Calculated properties

Crystal & Space group & Theory & Remark & Result \\
\hline
CsH$_{2}$I & Pmmn & r2SCAN+D4 & doubtful & directionally averaged hole effective mass (harmonic mean) 1.781 m_0 \\
LiH$_{4}$WNS$_{4}$ & I$\bar{4}$ & SCAN+rVV10 & - & directionally averaged hole effective mass (harmonic mean) 1.493 m_0 \\
CAsO$_{3}$ & R$\bar{3}$m & r2SCAN+D3(BJ)-ATM & - & directionally averaged hole effective mass (harmonic mean) 0.706 m_0 \\
Sr2MnSnO6 & I4/m & r2SCAN & doubtful & directionally averaged hole effective mass (harmonic mean) 1.572 m_0 \\
Na$_{2}$MoOF$_{5}$ & I4mm & PBEsol & doubtful & directionally averaged hole effective mass (harmonic mean) 5.896 m_0 \\
InSb$_{2}$GaAlAs$_{5}$ & Cm & r2SCAN & doubtful: the gap is so narrow that the bands may be inverted & directionally averaged hole effective mass (harmonic mean) 0.264 m_0 \\
GaPSiTe & P3m1 & MGGAC & - & directionally averaged hole effective mass (harmonic mean) 0.383 m_0 \\
AuAlS2 & Pccm & r2SCAN+rVV10 & - & directionally averaged hole effective mass (harmonic mean) 0.314 m_0; total-energy difference E − E_R$\bar{3}$m 61.80 meV atom⁻¹ \\
HfSiGe$_{2}$O$_{8}$ & Cmmm & LDA & - & directionally averaged hole effective mass (harmonic mean) 1.675 m_0 \\
LuInB$_{2}$O$_{6}$ & R$\bar{3}$ & TM & - & directionally averaged hole effective mass (harmonic mean) 1.543 m_0 \\
Ba$_{4}$H$_{4}$At$_{3}$I & I4mm & optB86b-vdW & - & directionally averaged hole effective mass (harmonic mean) 0.597 m_0 \\
AlPSe$_{4}$ & I$\bar{4}$ & r2SCAN & doubtful & directionally averaged hole effective mass (harmonic mean) 0.837 m_0 \\